Calculated properties

At the SOGGA11 level, orthorhombic Sc2SiSe [Cmcm] shows a calculated band gap of 0.00 eV.
At the r²SCAN level, Cd4MgHgSe4Te2 [Pmm2] (at 3 GPa) shows a calculated band gap of 0.87 eV.
At the GW (G₀W₀@r²SCAN) level, cubic perovskite CsCdF3 [Pm-3m] shows a calculated band gap of 6.37 eV.
According to r²SCAN, monoclinic Mn3Co2Pt3Ni4 [P2/m] (+3.38% shear deformation between [100] and [010]) has a calculated band gap of 0.00 eV.